{"formula": "phosphorus substituted for silicon at the (114)[1-10] symmetrical tilt grain boundary in C11b-structured MoSi2", "case": "one solute per 0.81 nm² of GB, occupying the Si site that is most compressed", "xc": "DFT (r2SCAN)", "remark": "not checked against measurements", "energy change on moving the solute from a substitutional site in bulk MoSi2 to the segregation site [eV]": -0.11}
{"formula": "Mo substituting for Si at the coincidence interface of tetragonal MoSi2(110) with Ti-terminated TiN(111)", "case": "one antisite atom per 0.71 nm², matched at 4:9 surface cells, rotated by 0.1°, TiN strained by 0.9% and 0.6%", "xc": "DFT (r2SCAN)", "remark": "not checked against measurements; an idealized interface, with no sites tried inside the TiN", "lowest segregation energy, referenced to a substitutional site in bulk MoSi2 (negative values favour segregation) [eV]": -2.23}